Calculated properties

[r²SCAN] TaN (tantalum nitride) [P-6m2], brittle cleavage parallel to the (10-11) crystallographic plane, WC prototype, cleavage through the 1.59 Å interlayer gap, complementary Ta and N terminations (remark: r2SCAN probably overstates the clean faces' magnetism): largest site magnetic moment with the two halves pulled rigidly apart by 1.05 Å = 0.25 Bohr magnetons, largest site magnetic moment with the two halves pulled rigidly apart by 1.4 Å = 0.45 Bohr magnetons, largest site magnetic moment with the two halves pulled rigidly apart by 1.9 Å = 0.46 Bohr magnetons, largest site magnetic moment with the two halves pulled rigidly apart by 2.6 Å = 0.42 Bohr magnetons, largest site magnetic moment with the two halves pulled rigidly apart by 3.6 Å = 0.41 Bohr magnetons, maximum local magnetic moment at large rigid separation = 0.40 Bohr magnetons
[ωB97M-V//ωB97X-D3(BJ)] gas-phase ion-pair formation e⁻ + AlMe(NMe2)2 → AlMe(NMe2)⁻ + NMe2⁺ (rearranged) + e⁻ (remark: not checked against measurements): thermodynamic energy threshold E_thr at 0 K = 8.69 eV
[ωB97M-V//ωB97X-D3(BJ)] gas-phase ligand exchange Ti(N(CH3)2)3Cp + SiH2Cl2 → Ti(N(CH3)2)2CpCl + SiH2ClN(CH3)2: Eckart tunneling correction factor for the highest transition state at 100 °C = 1, Eckart tunneling correction factor for the highest transition state at 200 °C = 1, Eckart tunneling correction factor for the highest transition state at 300 °C = 1, Eckart tunneling correction factor for the highest transition state at 400 °C = 1
[r2SCAN molecular dynamics] structurally rearranged model of a-Si₃N₄ with F and NH species, one impact of a neutral 25 eV He atom, incident along the surface normal, on a trajectory passing 1.77 Å from the H atom 0.7 Å above the top and 1.30 Å from the N atom at the top, substrate at 0 K (remark: one trajectory, not a mean; a learned potential made the glass): max. He depth relative to the highest host atom (positive below, negative above) = 2.05 Å, closest approach d_min of the incident particle to any F atom = 1.31 Å, closest approach d_min of the incident particle to any H atom = 1.30 Å, closest approach d_min of the incident particle to any N atom = 1.20 Å, closest approach d_min of the incident particle to any Si atom = 1.05 Å, maximum recoil energy Er,max of Si slab atoms = 1.19 eV